Calculated properties

r2SCAN+rVV10 predicts that TiO<sub>2</sub>(110) (P4<sub>2</sub>/mnm) on a BAs(111)B substrate has a work of separation of 1.20 J/m², a shortest distance across of 1.37 Å and an interface dipole of -0.119 eV.
r2SCAN+rVV10 gives NbSe<sub>2</sub>(0001) on an AlN(10-10) substrate (remark: this method failed a lab check: work of separation) a work of separation of 0.781 J/m².